Calculated properties

formula, space group, system, method, result
DyNi4Si, Cmmm, -, r²SCAN, average volume per atom 13.2 Å^3/atom
Rb2PbNiCl6, Fm-3m, -, r2SCAN+U+rVV10, absolute value of the spin moment μS at the Ni site (SOC included) 1.64 Bohr magnetons
C12H10B2N2O2, P21/c, -, r2SCAN+rVV10, effective mass of electrons 3.60 m_e
Sc5PdGa2, I4/mcm, -, r²SCAN, average Bader charge of Sc 1.37 e; average Bader charge of Pd -2.85 e; average Bader charge of Ga -1.99 e
ScAu₆Zn₅, No. 65, -, r²SCAN, maximum ρλ over the transport axes 15.1 ×10⁻¹⁶ Ω m²
AlGeSe₃, No. 162, -, r2SCAN+rVV10, ΔE_hull 12 meV/atom; cohesive energy per atom 3.81 eV/atom; calculated density 4.76 g/cc
Mn₂ZrO₆, No. 12, -, r2SCAN+U, effective electron mass in the b direction 0.41 m_e; electron effective mass at 8° from [101̄] 1.2 m_e; electron effective mass at 15° from [101] 16 m_e
SrBiCuS₃, No. 62, -, r2SCAN shifted to the HSE06 gap + spin-orbit coupling, index of refraction along a at a wavelength of 589 nm 3.58; refractive index nb at 589 nm 3.31; refractive index nc at 589 nm 3.67
SrCa₇Mn₇TiO₂₃, No. 1, -, HSE, computed bandgap energy 0.00 eV
LiCuZrSe₃, No. 11, -, r²SCAN, average Bader volume of Li 4.4 Å^3; average Bader volume of Cu 13.2 Å^3; average Bader volume of Zr 13.3 Å^3; average Bader volume of Se 31.7 Å^3
Mn₃Fe₂SiC, No. 63, -, r²SCAN, magnetic moment 0.00 μB/atom
Nb₂RuPtSn₂, No. 122, tin-119 Mössbauer spectra, r²SCAN, δ(Sn) relative to CaSnO₃ or SnO₂ 1.44 mm/s; ΔEQ(Sn) 0.46 mm/s; EFG tensor eigenvalue Vzz for Sn -5.07 ×10²¹ V/m²; EFG asymmetry parameter η at the Sn site 0.80
ScNi₄Cu₈, No. 139, -, r²SCAN, imaginary part of the interband dielectric function at 0.5 eV 121; imaginary part of the interband dielectric function at 0.75 eV 56; imaginary part of the interband dielectric function at 1 eV 32; imaginary part of the interband dielectric function at 1.25 eV 29; imaginary part of the interband dielectric function at 1.5 eV 23; imaginary part of the interband dielectric function at 2 eV 21
TiCo₆Al, No. 123, -, r²SCAN, imaginary part of the interband dielectric function at 0.5 eV 50; imaginary part of the interband dielectric function at 0.75 eV 53; imaginary part of the interband dielectric function at 1 eV 55; imaginary part of the interband dielectric function at 1.25 eV 43; imaginary part of the interband dielectric function at 1.5 eV 38; imaginary part of the interband dielectric function at 2 eV 29
K4ThMo4O16, I41/a, -, r²SCAN, n(K 3p) per atom summed over filled states 6.0; centroid of the occupied K 3p PDOS (E_VBM = 0) -10.51 eV; n(Th 6d) per atom summed over filled states 1.3; centroid of the occupied Th 6d PDOS (E_VBM = 0) -2.87 eV; n(Th 5f) per atom summed over filled states 0.6; centroid of the occupied Th 5f PDOS (E_VBM = 0) -1.70 eV
Mg₂Cr₃O₈, No. 186, -, HSE, computed lowest direct bandgap 2.15 eV